Simulation summary

## Fe6BN2 [P-31m], at 15 GPa
HSE06 results
maximum local spin moment: 2.666 μ_B

## cadmium chromium vanadium oxide (CdCr2VO6) [R3, rhombohedral]
r2SCAN results
maximum local spin moment: 2.606 μ_B